Simulation summary

EtOH adsorbed on α-cristobalite SiO2(101) with 4.9 NH2 per nm², non-dissociative adsorption, θ = 0.61 nm⁻²
functional: HSE06-D3//r2SCAN+rVV10
remark: not checked against measurements; the surface is metastable, as it has a lower form
ΔE_ads (negative means binding): -0.67 eV

intermetallic PtAl2 (Fm-3m), vacancy-mediated Co diffusion, substitutional on the Al site, paired with V_Al
functional: PBEsol on r2SCAN geometries
remark: not checked against measurements; activation energies built on it missed their lab check
migration energy along [1-10]: 1.39 eV
E_m (3D), upper bound: 1.41 eV
highest transition-state energy among the impurity hops, referenced to the ground-state impurity–vacancy complex: 1.39 eV

ferroelectric orthorhombic HfO2, Ta_Hf, charge 0, spin 1/2, about C1 symmetry, nucleus: Hf with 7 O at 2.04 to 2.23 Å, 3.5 Å from the atom with the most spin
functional: r2SCAN on HSE06 geometries
remark: the electron may be partly the host's own
N↑ − N↓ in the atom's Voronoi cell: 0.004 electrons

ZrO2:(Zn,Mo) in the polar Pca2₁ phase, on 3.12% and 3.12% of cation sites respectively, fully relaxed, one Zr30ZnMoO64 SQS, lowest unconstrained polarization switching pathway found for 32 f.u.
functional: HSE06 on r2SCAN+rVV10 geometries
remark: not checked against measurements
energy barrier for polarization reversal: 11.2 meV per formula unit